{"compound": "In3GaAlSb5", "space_group": "Cm", "method": "r²SCAN", "hole mass (harmonic mean over directions) [m_e]": 0.065}
{"compound": "Cs2PbF6", "space_group": "P-3m1", "method": "r²SCAN", "remark": "doubtful", "hole mass (harmonic mean over directions) [m_e]": 8.391}
{"compound": "Cd2Si2As3N", "space_group": "C2", "method": "r²SCAN", "hole mass (harmonic mean over directions) [m_e]": 0.592, "energy of mixing from CdSiAs2 and CdSiN2 in the I-42d structure [meV/atom]": 104.8}
{"compound": "Ag3Sb11", "space_group": "Cm", "method": "PBEsol", "hole mass (harmonic mean over directions) [m_e]": 0.344, "shear modulus (Hill average) [GPa]": 11.54, "Young's modulus (Hill average) [GPa]": 30.79, "Poisson's ratio (Hill average)": 0.334, "longitudinal speed of sound in a polycrystal [km/s]": 2.747}
{"compound": "ordered SiS0.5Te1.5", "space_group": "Cm", "method": "r²SCAN", "hole mass (harmonic mean over directions) [m_e]": 1.371}
{"compound": "CaMg2PAs", "space_group": "P3m1", "method": "LDA", "hole mass (harmonic mean over directions) [m_e]": 0.289, "shear modulus (Hill average) [GPa]": 43.38, "Young's modulus (Hill average) [GPa]": 105.1, "elastic constant C11 [GPa]": 122.0, "elastic constant C12 [GPa]": 40.83}
{"compound": "BaTiN2", "space_group": "P4/nmm", "method": "PBEsol", "remark": "doubtful: two programs disagree under PBEsol", "hole mass (harmonic mean over directions) [m_e]": 0.870}
{"compound": "AlGaTe3", "space_group": "Cc", "method": "LDA", "hole mass (harmonic mean over directions) [m_e]": 0.595, "shear modulus (Hill average) [GPa]": 19.24, "Young's modulus (Hill average) [GPa]": 47.94, "highest zone-centre vibration of the computed cell [cm⁻¹]": 338.5, "Poisson's ratio (Hill average)": 0.246, "longitudinal speed of sound in a polycrystal [km/s]": 3.297}
{"compound": "Sc2GaAlN4", "space_group": "I-4", "method": "BEEF-vdW", "hole mass (harmonic mean over directions) [m_e]": 2.772}
{"compound": "SnC2N2O2", "space_group": "P-1", "method": "mBJ", "hole mass (harmonic mean over directions) [m_e]": 1.296}
{"compound": "Al3GaTe2SeS", "space_group": "Cm", "method": "HSE06+D3(BJ)", "hole mass (harmonic mean over directions) [m_e]": 0.459, "shear modulus (Hill average) [GPa]": 19.29, "Young's modulus (Hill average) [GPa]": 48.21, "highest zone-centre vibration of the computed cell [cm⁻¹]": 471.5, "Poisson's ratio (Hill average)": 0.250}
{"compound": "ordered Ge0.5Si0.5S2", "space_group": "I-4", "method": "PBEsol", "remark": "doubtful", "hole mass (harmonic mean over directions) [m_e]": 1.103}
{"compound": "BeMgSn2As4", "space_group": "I-42m", "method": "r²SCAN+SOC", "hole mass (harmonic mean over directions) [m_e]": 0.118}
{"compound": "ordered BCl1.5I1.5", "space_group": "P-6", "method": "rVV10", "remark": "doubtful", "hole mass (harmonic mean over directions) [m_e]": 1.752}
{"compound": "Cd8S6TeSe", "space_group": "Pm", "method": "r²SCAN", "hole mass (harmonic mean over directions) [m_e]": 0.391}
{"compound": "RhAsSe", "space_group": "Pca2_1", "method": "PBEsol", "remark": "doubtful", "hole mass (harmonic mean over directions) [m_e]": 0.377}
{"compound": "AlPO3Se", "space_group": "P1", "method": "r²SCAN+rVV10", "remark": "doubtful", "hole mass (harmonic mean over directions) [m_e]": 2.513}
{"compound": "Rb2YScS4", "space_group": "P-3m1", "method": "MS-PBEl", "hole mass (harmonic mean over directions) [m_e]": 0.715}
{"compound": "MgPb2SnTe4", "space_group": "P2/m", "method": "r²SCAN+rVV10", "remark": "doubtful: the gap is so narrow that the bands may be inverted", "hole mass (harmonic mean over directions) [m_e]": 0.058}
{"compound": "K4Na2AsSb", "space_group": "P-6m2", "method": "LDA", "hole mass (harmonic mean over directions) [m_e]": 0.601}
{"compound": "CdMg4S2Se3", "space_group": "R3m", "method": "r²SCAN", "hole mass (harmonic mean over directions) [m_e]": 0.647}
{"compound": "BaSrZn2O4", "space_group": "Pmn2_1", "method": "PBEsol", "remark": "doubtful", "hole mass (harmonic mean over directions) [m_e]": 1.235}
{"compound": "GaSb2BP4", "space_group": "Pm", "method": "rev-vdW-DF2", "hole mass (harmonic mean over directions) [m_e]": 0.432}
{"compound": "Al2SiS", "space_group": "I-42d", "method": "r²SCAN", "hole mass (harmonic mean over directions) [m_e]": 0.597}
{"compound": "NaGaSiO4", "space_group": "I-4", "method": "HSE06", "remark": "doubtful", "hole mass (harmonic mean over directions) [m_e]": 2.841}
{"compound": "ScBiO2I2", "space_group": "P4mm", "method": "rVV10", "remark": "doubtful", "hole mass (harmonic mean over directions) [m_e]": 0.651}
{"compound": "LiLuSiCO6", "space_group": "R3", "method": "PBEsol", "remark": "doubtful", "hole mass (harmonic mean over directions) [m_e]": 3.114}
{"compound": "Ca3AlGa2Si2TaO14", "space_group": "C2", "method": "LDA", "remark": "doubtful", "hole mass (harmonic mean over directions) [m_e]": 3.416}
{"compound": "Na2ZnSiSe4", "space_group": "I-42m", "method": "PBEsol+D4", "hole mass (harmonic mean over directions) [m_e]": 0.829, "shear modulus (Hill average) [GPa]": 17.74, "Young's modulus (Hill average) [GPa]": 45.49, "elastic constant C11 [GPa]": 47.30, "elastic constant C12 [GPa]": 31.47}
{"compound": "ScYS3", "space_group": "R3c", "method": "PBEsol", "hole mass (harmonic mean over directions) [m_e]": 0.486, "shear modulus (Hill average) [GPa]": 28.55, "Young's modulus (Hill average) [GPa]": 76.47, "elastic constant C11 [GPa]": 120.2, "elastic constant C12 [GPa]": 72.84}
{"compound": "CsKTe", "space_group": "R-3m", "method": "r²SCAN+D4", "remark": "doubtful", "hole mass (harmonic mean over directions) [m_e]": 4.734}
{"compound": "Sr2ScO3H", "space_group": "I4mm", "method": "PBEsol", "remark": "doubtful", "hole mass (harmonic mean over directions) [m_e]": 2.279}